r²SCAN run on PdNiIn3 [P3m1] finished: average DOS within approximately ±0.2 eV of the Fermi level = 0.297 states/eV per atom, ħω_p (directional average) = 5.399 eV, bare in-plane plasma frequency ωp,ab = 5.797 eV, Drude plasma energy ħω_p along the c axis = 4.500 eV, product of resistivity and electron mean free path, averaged over directions = 15.07 10⁻¹⁶ Ω m², resistivity–mean free path product in the basal plane = 13.35 10⁻¹⁶ Ω m²
GGA-PBEsol run on L12 Pt3Ni [Pm-3m], +4.5% shear strain between [110] and [001] finished: average DOS within approximately ±0.2 eV of the Fermi level = 1.559 states/eV per atom, mean Fermi velocity ⟨vF⟩ = 2.946 10⁵ m/s, spin polarization around the Fermi energy = -43.34 %, largest local spin magnetic moment μ_spin = 0.716 μ_B, σ_shear = 5.423 GPa
r²SCAN run on V4C3 [C2/m] finished: average DOS within approximately ±0.2 eV of the Fermi level = 0.553 states/eV per atom
GGA-PBEsol run on ordered Ba0.5Ca0.5CuZn [P-3m1], on the lattice of BaCaAg2Zn2 finished: average DOS within approximately ±0.2 eV of the Fermi level = 0.656 states/eV per atom